r²SCAN on HSE06 geometries run on α-quartz SiO2 (space group P3_221, no. 154), Re at the Si position (ReSi), charge +1, spin 1, about C2 symmetry, nucleus: O with 2 Si at 1.60 to 1.62 Å, 3.99 Å from the atom with the most spin, mean of 2 alike finished: quadrupolar coupling constant χ of oxygen-17 = -5.17 MHz, net spin within the atom's Voronoi cell = 0.003 electrons
r²SCAN+rVV10 run on clean In0.5Ga0.5As(110), surface Ga atom (bonded to 3 As, and to Cl of the adsorbate; 0.6 Å below the adsorbate-free surface's top heavy atom) beside intact adsorbed HfCl4, θ = 0.69 nm⁻² (remark: the alloy is an ordered stand-in) finished: shortest Ga–As bond length = 2.44 Å, longest Ga–As bond length = 2.46 Å, substrate–adsorbate bond distance d(Ga–Cl) = 2.50 Å
DFT (r2SCAN) run on non-polar o-HfO2 (Pbcn) containing La on 6.25% of the cation sites, charge-balancing vacancies on 1.56% of the O sites and excess uncompensated vacancies on 3.12% of the O sites, fully relaxed Hf30La2O61 supercell, one special quasi-random structure (remark: not checked against measurements; an electronic state is unsure) finished: pseudocubic lattice parameter, shortest axis = 4.952 Å, intermediate pseudo-cubic cell parameter = 5.232 Å, max(a_pc, b_pc, c_pc) = 5.719 Å
HSE06 + one-dimensional multiphonon theory run on A-type La2O3, C at the La position (CLa), M_tot = 0 μ_B at q = +1, M_tot = 1 μ_B at q = 0 (remark: one charge is never the lowest (negative U); from an extrapolated curve; such values missed their lab check badly, and real capture can be far faster) finished: electron trapping cross-section at 300 K, direct multiphonon mechanism, trap charge +1 before capture = 1.1e-14 cm², electron trapping cross-section at 150 K, direct multiphonon mechanism, trap charge +1 before capture = 5.9e-15 cm², electron trapping cross-section at 450 K, direct multiphonon mechanism, trap charge +1 before capture = 1.3e-14 cm², C_n (300 K, direct multiphonon capture, defect charge q = +1 before capture) = 1.2e-07 cm³/s, activation energy of the electron capture cross-section near 300 K, charge state +1 = 0.02 eV
HSE06-D3(BJ) on r²SCAN+rVV10 geometries run on one Cl atom on a suspended h-BN monolayer with a V_B whose 3 rim atoms are O-substituted (remark: r2SCAN+rVV10 missed the one such barrier measured; bonds of the sheet break open; the atom probably desorbs more easily than it passes; partly strain, at r2SCAN+rVV10's lattice constant) finished: penetration barrier through the sheet from the landing site = 3.40 eV
DD-PBE0 on HSE06 geometries run on wurtzite ZnO, Ag–vacancy defect pair (AgZn–VZn), charge -2, spin 1/2, about Cs symmetry, nucleus: Zn with 4 O at 1.89 to 1.99 Å, 3.19 Å from the atom with the most spin, mean of 2 alike (remark: the isotropic part lacks core polarization) finished: a_iso(⁶⁷Zn) = -7.28 MHz, Zn-67 anisotropic HFCC A_dip (A∥ = A_iso + 2A_dip) = -0.83 MHz
LAK on r²SCAN geometries run on non-crystalline In-Ga oxide of metal composition In:Ga = 1:1, O atom (bonded to 1 In and 3 Ga at 1.97 to 2.51 Å), no defects, quench #8 (remark: such values missed their lab check; a learned potential made the glass) finished: ¹⁷O NMR quadrupolar coupling parameter C_Q = 3.75 MHz
rev-vdW-DF2//r²SCAN+rVV10 run on gold (111) surface, bare before adsorption, with 4.6 × 10¹⁴ F atoms/cm² adsorbed, removal of one surface atom as Au(g), lateral cell area of 0.87 nm² (remark: not checked against measurements; an upper bound) finished: removal energy at the easiest site found, with any ligands taken from the surface = 3.62 eV